First-principles data

## otherwise clean Si(001)-(2×1) with a Ge top layer, reaction SiHCl* → Si* + HCl(g) (elimination from an adsorbed fragment; the group's Cl leaves with one of its own H atoms) bridging the two atoms of one dimer (Ge and Ge), 2.36 nm² surface cell
transition-state theory on r2SCAN+rVV10 results
remark: not checked against measurements; the products lie above the transition state
log10(k/s⁻¹) at 400 °C: -3.0
log10(k/s⁻¹) at 600 °C: 0.8
log10(k/s⁻¹) at 800 °C: 3.2
log10(k/s⁻¹) at 1000 °C: 4.8

## thermal ALD of PtSi on Si-terminated PtSi(011) (axes b < a < c) from Pt(CH3)2(cod), then Si2H6, doses: 10 Pa for 2 s then 100 Pa for 10 s, with 5 s purges, cod: 1,5-cyclooctadiene
a mean-field microkinetic model on RPBE//rev-vdW-DF2 (worse than guessing on published processes) results
remark: this model missed its lab check; growth from the precursor alone may be false; the model has no sink for the precursor's carbon, so any that stays limits growth; saturation is unsure, as dense layers rebuild the surface; no growth of PtSi, with solid SiC favoured; that may be false, as this functional puts deposition too far uphill
net growth per cycle of platinum at a deposition temperature of 100 °C: 0.00 atoms/nm²
net growth per cycle of silicon at a deposition temperature of 100 °C: 0.00 atoms/nm²

## methylated amorphous SiO2 (a model of SiOCH), with 2.8 Si-CH3 and 1.4 OH per nm², reaction O-H* + AsH3 → O-AsH2* + H2, 1.45 nm² cell
rev-vdW-DF2//r2SCAN+rVV10 results
remark: r2SCAN+rVV10 missed its lab check on barriers; one patch of a glass that a learned potential made; the slab may have a lower form
surface reaction barrier starting from the adsorbed state: 2.53 eV
transition-state energy relative to the separated reactants: 2.17 eV

## +2 charge state of the peroxide created when holes self-trap in amorphous 1:1:4 In-Ga-Zn oxide, within a few Å of a VBM O site, initial bond lengths: O–Zn 1.86 and 1.89 Å, O–In 1.97 Å
HISS results
remark: a learned potential made the glass; not checked against measurements, and a related check on crystals missed; one site in one model
transition level (+2/0) below Ec: 2.47 eV
transition level (+2/0) above Ev: 0.81 eV

## gas-phase dissociation GaMe(OiPr) → GaMe + OiPr
CCSD(T)//ωB97X-D3(BJ) results
remark: not checked against measurements
bond dissociation energy D_0: 2.42 eV

## gaseous WF3, name: tungsten trifluoride
PBE0-D3(BJ)//ωB97X-D3(BJ) results
remark: not checked against measurements; a ground state's spin is unsure
vertical IP: 9.12 eV
vertical electron affinity: 1.09 eV
adiabatic electron affinity: 1.09 eV

## Ru at the Mo(001)/TiN(001) coincidence interface, area per solute 0.79 nm², supercell with 8:9 surface cells, rotation angle 45°, in-plane strains in TiN of -0.7% and -0.7%
r²SCAN results
remark: this method missed its lab check; an idealized interface, with no sites tried inside the TiN
Rice-Wang ΔW_sep per solute, solute retained on the cleaved TiN surface (< 0 embrittling): 4.36 eV
shift in the work of separation per unit interface area due to segregation, for cleavage leaving the solute on TiN: 0.88 J m⁻²

## CH2C* → CH2* + C* on Ir(111)
harmonic transition-state theory on r2SCAN+rVV10//rev-vdW-DF2 results
remark: the same calculation in rev-vdW-DF2 missed its lab check on barriers; further bonds break past the saddle
log10 of the forward rate constant in s⁻¹ at 200 °C: -6.5
log10 of the forward rate constant in s⁻¹ at 300 °C: -3.1
log10 of the forward rate constant in s⁻¹ at 400 °C: -0.6
common logarithm of the rate constant of the back reaction in s⁻¹ per site, at 300 °C and unit coverages: 1.7

## gas-phase dissociation n-C4F9 → CF3CF2CF2CF + F, parent molecule: nonafluorobutyl radical
ωB97M-V//ωB97X-D3(BJ) results
remark: not checked against measurements
bond dissociation energy D_0: 4.69 eV

## bare Mo(110) substrate, ordered monolayer of the phosphonic acid C18H39O3P (R-PO(OH)2 → RPO3H* + ½ H2, R = octadecyl)
r2SCAN+rVV10 on rev-vdW-DF2 geometries results
remark: this kind of calculation missed its lab check
optimal packing density among 3.58, 4.09 and 4.77 (lowest energy per molecule): 4.77 molecules/nm²

## amorphous Al2O3 bearing 7.2 OH per nm², with adsorbed GeH4, undissociated, 0.90 molecules/nm²
rev-vdW-DF2//r2SCAN+rVV10 results
remark: not checked against measurements; one small patch, and a learned potential made the glass; the surface is metastable, as it has a lower form
ΔE_ads (negative means binding): -0.33 eV

## clean ruthenium (0001) surface, reaction CCTBA → Co2(CO)6* + C6H10* (CCTBA = dicobalt hexacarbonyl tert-butylacetylene), 1.01 nm² supercell
r2SCAN+rVV10 results
remark: crowded by its periodic images; the saddle covers only part of the step; the saddle may be that of another motion
smallest of the 4 scissile cobalt–carbon bond distances at the transition state: 1.94 Å
longest of the 4 scissile Co–C bond lengths in the TS geometry: 2.88 Å
minimum possible magnitude of the transition state's imaginary frequency: 154 cm-1

## 4H-SiC, diffusion of interstitial Ti, path: the lowest for long-range travel within one plane, charge +2
HSE06 results
remark: not checked against measurements
migration energy: 3.13 eV
ΔVm (> 0 if the migration barrier rises under compression): 3.2 Å3

## otherwise H-covered GaN(0001) surface at −3.0% biaxial in-plane strain, reaction NH2* + H* → NH3(g) (recombinative desorption) at two neighbouring top atoms (Ga-NH2 and Ga-H), 75% H coverage of the top-layer atoms, lateral cell area 0.99 nm²
transition-state theory on rev-vdW-DF2//r2SCAN+rVV10 results
remark: r2SCAN+rVV10 missed its lab check on barriers; the products lie above the transition state; the surface rearranged as it relaxed
log10(k/s⁻¹) at 700 °C: 5.9
log10(k/s⁻¹) at 900 °C: 7.3
log10(k/s⁻¹) at 1100 °C: 8.3

## polar Pca2₁ HfO2 with cation-site fractions of 6.25% Gd and 6.25% Ta, zero external stress, one Hf28Gd2Ta2O64 SQS supercell, one domain, index 1 for the long axis and 3 for the polar axis, pointing along P relative to fluorite
r2SCAN+rVV10 results
clamped-ion term e33^(0): 0.62 C/m²
e33, ionic part: -2.11 C/m²
clamped-ion elastic stiffness constant c33: 449 GPa

## gas-phase formation of HfHF3 and SiHCl2F from HfF4 and SiH2Cl2 via ligand exchange
r2SCAN-D4//ωB97X-D3(BJ) results
remark: not checked against measurements
ΔHTS (298 K, singlet, step 2 of 2, vs. separated reactants): 61.3 kJ/mol